When CrB-type SrGe is calculated with r2SCAN, the K_0 is 42 GPa.
We ran r2SCAN on YPd3Se4 (Pm-3n, cubic) and found that its K_0 is 97 GPa.
When Ca3MoO6 (R-3, rhombohedral) is calculated with r2SCAN, the K_0 is 117 GPa.
We ran r2SCAN on HfTiPd6 (P63/mmc) and found that its K_0 is 196 GPa.
We ran r2SCAN+U on Cu2NiSiO5 (P1) and found that its K_0 is 105 GPa.
We ran r2SCAN on La2RhCu (P21/m) and found that its K_0 is 62 GPa.
When YbF2 (Fm-3m) is calculated with r2SCAN, the K_0 is 91 GPa.
When RaMn2O(PO4)2 (C2, monoclinic) is calculated with r2SCAN+U, the K_0 is 66 GPa.
We ran r2SCAN on Ba2In2O5 (Pbca) and found that its K_0 is 50 GPa.
When HgZn2SeS2 (Cmc21) is calculated with r2SCAN+rVV10, the K_0 is 70 GPa.
When La2O (P4/mmm, tetragonal) is calculated with r2SCAN, the K_0 is 74 GPa.
We ran r2SCAN+rVV10 on Hg2CdTe2S (Imm2, orthorhombic) and found that its K_0 is 48 GPa.